Simulation summary

r2SCAN run on wurtzite AlN with Mg on 16.7% of the cation sites and Sn on 16.7% of the cation sites, stress-free, one quasi-random Al32Mg8Sn8N48 cell, single domain (remark: not checked against measurements) finished: piezoelectric modulus e33 = 1.49 C/m2, piezoelectric modulus e31 = -0.61 C/m2, piezoelectric modulus e15 = -0.35 C/m2, effective thin-film piezoelectric coefficient e31,f = -1.09 C/m2
HSE06 run on wurtzite AlN, stress-free, single domain finished: piezoelectric modulus e33 = 1.53 C/m2, piezoelectric modulus e31 = -0.61 C/m2, piezoelectric modulus e15 = -0.32 C/m2, effective thin-film piezoelectric coefficient e31,f = -1.04 C/m2
PBEsol run on wurtzite Al₀.₇₅Sc₀.₂₅N:Ge with 12.5% cation-site substitution and 4.17% of cation sites vacant for charge compensation, stress-free, one quasi-random Al28Sc12Ge6N48 cell, single domain (remark: not checked against measurements) finished: piezoelectric modulus e33 = 2.31 C/m2, piezoelectric modulus e31 = -0.47 C/m2, piezoelectric modulus e15 = -0.28 C/m2, effective thin-film piezoelectric coefficient e31,f = -1.61 C/m2
LDA run on wurtzite AlN with Mg on 8.33% of the cation sites and Zr on 8.33% of the cation sites, (0001) film at -1% biaxial strain, one quasi-random Al40Mg4Zr4N48 cell, single domain (remark: not checked against measurements) finished: piezoelectric modulus e33 = 1.85 C/m2, piezoelectric modulus e31 = -0.78 C/m2, piezoelectric modulus e15 = -0.44 C/m2, effective thin-film piezoelectric coefficient e31,f = -1.50 C/m2
r²SCAN+rVV10 run on calcium-doped ZrO₂ in the polar Pca2_1 phase, Ca on 3.12% of cation sites with compensating V_O on 1.56% of O sites, (111) film at +3% biaxial strain, one quasi-random Zr31CaO63 cell, single domain, axis 1 the long one and 3 along the polarization as counted from fluorite (remark: not checked against measurements) finished: piezoelectric modulus e33 = -1.31 C/m2, piezoelectric modulus e31 = -2.54 C/m2, piezoelectric modulus e32 = -2.40 C/m2, piezoelectric modulus e15 = -0.29 C/m2, piezoelectric modulus e24 = 1.00 C/m2
HSE06 run on Sc-doped wurtzite GaN with Sc on 4.17% of cation sites, stress-free, one quasi-random Ga46Sc2N48 cell, single domain (remark: not checked against measurements) finished: piezoelectric modulus e33 = 0.85 C/m2, piezoelectric modulus e31 = -0.43 C/m2, piezoelectric modulus e15 = -0.29 C/m2, effective thin-film piezoelectric coefficient e31,f = -0.66 C/m2
HSE06 run on wurtzite GaN with 50% Sc on the cation sublattice, the Sc atoms occupying only every other basal plane, stress-free, Ga24Sc24N48 cell, single domain (remark: not checked against measurements) finished: piezoelectric modulus e33 = 1.55 C/m2, piezoelectric modulus e31 = -0.38 C/m2, piezoelectric modulus e15 = -0.28 C/m2, effective thin-film piezoelectric coefficient e31,f = -1.26 C/m2